formula  symmetry  method  auxiliary-field quantum Monte Carlo correction to the volume [%]
CsAgMoS4  I-4, #82  AFQMC on the volume (against r²SCAN+rVV10)  -0.2
MgSnP2  I-42d  AFQMC on the volume (against r²SCAN)  -1.4
Cs2AgScF6  Fm-3m, #225  AFQMC on the volume (against r²SCAN)  -1.6
Rb2Sn2O3  R-3m, #166  AFQMC on the volume (against r²SCAN)  -3.0
Be4Si2BPN8  P1, #1  AFQMC on the volume (against r²SCAN)  0.4
SrCaS2  I41/amd  AFQMC on the volume (against r²SCAN)  -1.3
reidite (zirconium silicate)  -  AFQMC on the volume (against r²SCAN)  -0.9